Computed values

Q: What does BEEF-vdW on rev-vdW-DF2 geometries give for an ordered monolayer of the carboxylic acid C7H5F9O2 (R-COOH → RCOO* + H*, R = 1H,1H,2H,2H-perfluorohexyl, H* on a surface anion) on clean rutile SnO₂(110) (remark: this kind of calculation missed its lab check; sensitive to the slab's thickness)?
A: The most favourable monolayer density in terms of energy per molecule (of 1.86, 2.33 and 3.11) is 1.86 molecules/nm².

Q: What does BEEF-vdW on rev-vdW-DF2 geometries give for an ordered monolayer of the alcohol C10H5F17O (R-OH → RO* + H*, R = 1H,1H,2H,2H-perfluorodecyl, H* on a surface anion) on TiO₂(101) (anatase, clean surface) (remark: this kind of calculation missed its lab check; at one density or more, protons moved, so the layer isn't quite the equation's product)?
A: The most favourable monolayer density in terms of energy per molecule (of 2.07, 2.58 and 3.45) is 3.45 molecules/nm².

Q: What does rev-vdW-DF2 give for an ordered monolayer of the sulfonic acid C18H38O3S (R-SO3H → RSO3* + ½ H2, R = octadecyl) on bare Ta(110) (remark: this kind of calculation missed its lab check)?
A: The most favourable monolayer density in terms of energy per molecule (of 3.72, 4.35 and 5.21) is 3.72 molecules/nm².

Task: estimate the rev-vdW-DF2 result for an ordered monolayer of the alcohol C10H5F17O (R-OH → RO* + H*, R = 1H,1H,2H,2H-perfluorodecyl, H* on a surface anion) on clean rutile GeO₂(110) (remark: this kind of calculation missed its lab check; sensitive to the slab's thickness; at one density or more, protons moved, so the layer isn't quite the equation's product).
Answer: most favourable monolayer density in terms of energy per molecule (of 2.24, 2.8 and 3.74) 2.24 molecules/nm²

Q: What does optB88-vdW on rev-vdW-DF2 geometries give for an ordered monolayer of the thiol C11H22S (R-SH → RS* + ½ H2, R = undec-10-enyl) on clean iridium (111) surface (remark: this kind of calculation missed its lab check)?
A: The most favourable monolayer density in terms of energy per molecule (of 3.93, 4.49 and 5.24) is 3.93 molecules/nm².

Task: estimate the rev-vdW-DF2 result for an ordered monolayer of the carboxylic acid C12H22O2 (R-COOH → RCOO* + ½ H2, R = undec-10-enyl) on bare TiN(100) (remark: this kind of calculation missed its lab check).
Answer: most favourable monolayer density in terms of energy per molecule (of 3.2, 3.74 and 4.48) 4.48 molecules/nm²